First-principles data

Rh (rhodium), (111) slab, thickness ~9 Å, Pt replacing the outermost Rh atoms / SCAN / DOS within ~0.2 eV of EF 1.473 states/eV per atom
NiAgCu4 (space group Cm), (010) surface, 7.4 Å film / RPBE / surface energy 1.39 J m⁻²
Cd4Se3S (space group P-43m) / SevenNet-l3i5 (machine-learned potential) / E_f -0.63 eV/atom
H3AlS3 (space group P212121, orthorhombic), neutral v(S) (site 1 of 3), periodic cell with 28 atoms / GGA-PBE / average outward displacement of the defect's nearest neighbors -1.441 Å / greatest distance moved by any host atom 1.586 Å
Al3PAs2 (space group P3m1, trigonal), neutral P(As) (site 1 of 2), periodic cell with 54 atoms / GGA-PBE / average outward displacement of the defect's nearest neighbors -0.060 Å / greatest distance moved by any host atom 0.062 Å
FeCo2, (001) slab, ~8 Å thick ({0001} of the parent hexagonal lattice), outermost Fe replaced by Mn / GGA-PBEsol / DOS within ~0.2 eV of EF 1.118 states/eV per atom / spin polarisation in the vicinity of the Fermi level -36.37 % / largest local spin magnetic moment μ_spin 3.053 μ_B
Cd3SeTe2 (space group I-4m2), neutral Se vacancy, 30-atom cell, from the pure elements / MACE-MPA-0 (machine-learned potential) / formation energy 2.66 eV
WMoSe4 (space group Pmmn, orthorhombic), two-dimensional structure, 3-layer slab / r²SCAN+D3(BJ)-ATM / electron affinity χ 3.93 eV
CdTiPAs (space group R3m, rhombohedral) / PET-OMat-S (machine-learned potential) / G_Hill 8.82 GPa / modulus of elasticity (Hill average) 25.07 GPa / elastic modulus C11 84.85 GPa / elastic modulus C12 65.23 GPa / elastic modulus C13 37.68 GPa / elastic modulus C33 54.89 GPa
NiGe, (001) film, about 12 Å thick / GGA-PBEsol / DOS within ~0.2 eV of EF 0.458 states/eV per atom
GeSb2SeTe3, two-dimensional structure / GGA-PBE (remark: doubtful) / E_vac − E_VBM 4.91 eV
Mo6InAs (space group Pm-3, cubic), neutral H(i), 32-atom supercell, referenced to the pure elements / GGA-PBE / formation energy 0.65 eV
(110)-oriented KNaH2 surface (space group P4/mmm, tetragonal), film thickness 7.7 Å / optB88-vdW / E_vac − E_VBM 3.79 eV
Ga3NPAs (space group P3m1, trigonal) / PBE+D3(BJ) / DOS within ~0.4 eV of EF 0.081 states/eV per atom
Ta2W2CN3 (space group Imm2), (100) surface, 7.3 Å film / r²SCAN / surface energy 3.12 J m⁻²
PtCdPb (space group F-43m, cubic) / GGA-PBEsol / bulk modulus K 88 GPa
Ti2Si3C5 (space group R3m, rhombohedral), neutral v(Ti) (site 1 of 2), 40-atom supercell, referenced to the pure elements / GGA-PBE / formation energy 7.05 eV
(100)-oriented Si3C2Ge surface (space group I-4m2, tetragonal), film thickness 9.8 Å / GGA-PBEsol / vacuum work function 4.47 eV
In2SeS, two-dimensional structure / PBE+D3 (remark: doubtful) / E_vac − E_VBM 6.28 eV
NbW3Se8 (space group Pmm2, orthorhombic), neutral v(W) (site 3 of 3), periodic cell with 24 atoms / GFN1-xTB (tight binding) / DOS within ~0.4 eV of EF 0.455 states/eV per atom
c-boron phosphide, As(P), 1 out of 16 / r²SCAN / a-axis length 4.548 Å / average distance from the dopant site to its 4 nearest neighbors 2.044 Å / change in average atomic volume 1.039 %
ZrNF (zirconium nitride fluoride) (space group F-43m, cubic), (110) face, film thickness 7.3 Å / GGA-PBEsol / electron affinity χ 2.02 eV
(101)-oriented CsMn2P2 surface (space group I4/mmm, tetragonal), film thickness 11.1 Å / GGA-PBE / magnetic moment per atom 0.91 μ_B/atom
ZrAsPS6 (space group Pm, monoclinic) / GGA-PBE / calculated band gap Eg 1.18 eV
(100)-oriented GeSiO4 surface (space group Pmn21, orthorhombic), film thickness 7.0 Å / GGA-PBE (remark: doubtful: it includes the strain energy of another functional's geometry) / surface energy 2.11 J m⁻²
InGa2AlSb4 (space group Cm, monoclinic) / SevenNet-l3i5 (machine-learned potential) / volume per atom 31.4 Å3/atom
(100)-oriented Ga3NSb2 surface (space group I-4m2, tetragonal), film thickness 3.9 Å / GGA-PBEsol / vacuum work function 4.44 eV
Mg3Bi (space group Pm-3m, cubic) / GGA-PBE / DOS within ~0.4 eV of EF 0.384 states/eV per atom
CoSi2 (cobalt disilicide), (111) slab, thickness ~9 Å, Ta replacing the outermost Si atoms / WC / DOS within ~0.2 eV of EF 0.495 states/eV per atom
(010)-oriented MgCdZn2O4 surface (space group Cm, monoclinic), film thickness 6.8 Å / HSE06@PBE / calculated band gap Eg 2.96 eV
CaPbHfTiO6 (space group Pm, monoclinic) / GGA-PBEsol / E_f -2.84 eV/atom
(100)-oriented Ga6P3Sb2As surface (space group C2, monoclinic), film thickness 18.4 Å / PET-OMat-S+D3(BJ) (machine-learned potential) / surface energy 0.73 J m⁻²